Simulation summary

HSE run on Ti4MnCu3 (space group P4/mmm, No. 123) finished: magnetic moment = 0.40 Bohr magnetons per atom